Computed values

- the gas-phase dissociation Ga(O)H⁺ → GaO⁺ + H: ωB97M-V//ωB97X-D3(BJ) (remark: not checked against measurements; unsure, as CCSD(T) disagrees) 0 K dissociation energy 3.01 eV
- B + Ag system (two neutral atoms in free space), most stable electronic state found within the spin-unrestricted approach: scalar-relativistic r²SCAN net number of unpaired spins at a separation of 1.5 Å 0.00, net number of unpaired spins at a separation of 1.6 Å 0.00, net number of unpaired spins at a separation of 1.8 Å 0.00